DFT results

phonons alone in r²SCAN, at 300 K gives LiCuH3 (space group Pm-3m, #221) an electron mean free path λ at 300 K (r2SCAN) of 11.3 nm. phonons alone in r²SCAN, at 300 K gives LiPt2Zn (space group Fm-3m) an electron mean free path λ at 300 K (r2SCAN) of 30.3 nm. phonons alone in r²SCAN, at 300 K predicts that Y2RhAl (space group Fm-3m, #225) has an electron mean free path λ at 300 K (r2SCAN) of 5.0 nm. phonons alone in r²SCAN, at 300 K predicts that LiCu2Ge (space group Fm-3m) has an electron mean free path λ at 300 K (r2SCAN) of 14.2 nm. phonons alone in r²SCAN, at 300 K gives BaIn4 (space group I4/mmm, #139) an electron mean free path λ at 300 K (r2SCAN) of 11.6 nm. phonons alone in r²SCAN, at 300 K predicts that ThPtGa (space group P-62m, #189) has an electron mean free path λ at 300 K (r2SCAN) of 8.6 nm. phonons alone in r²SCAN, at 300 K predicts that TiAlB4 (space group P6/mmm, #191) has an electron mean free path λ at 300 K (r2SCAN) of 11.0 nm. phonons alone in r²SCAN, at 300 K gives calcium-intercalated graphite (CaC6) an electron mean free path λ at 300 K (r2SCAN) of 7.5 nm. phonons alone in r²SCAN, at 300 K predicts that NaBa3N (space group P63/mmc) has an electron mean free path λ at 300 K (r2SCAN) of 8.8 nm. phonons alone in r²SCAN, at 300 K predicts that LiPdH (space group P4/mmm, #123) has an electron mean free path λ at 300 K (r2SCAN) of 31.5 nm. phonons alone in r²SCAN, at 300 K gives Ca (space group P6_3/mmc, #194) an electron mean free path λ at 300 K (r2SCAN) of 20.6 nm. phonons alone in r²SCAN, at 300 K gives B2 YCd (space group Pm-3m, #221) an electron mean free path λ at 300 K (r2SCAN) of 4.8 nm. phonons alone in r²SCAN, at 300 K gives L12 LiAu3 an electron mean free path λ at 300 K (r2SCAN) of 18.3 nm. phonons alone in r²SCAN, at 300 K gives YPaPt4 (space group I4mm, #107) an electron mean free path λ at 300 K (r2SCAN) of 16.2 nm. phonons alone in r²SCAN, at 300 K gives AlB2-type ThAl2 an electron mean free path λ at 300 K (r2SCAN) of 32.5 nm. phonons alone in r²SCAN, at 300 K predicts that WNiP2 (space group P63/mmc) has an electron mean free path λ at 300 K (r2SCAN) of 11.8 nm.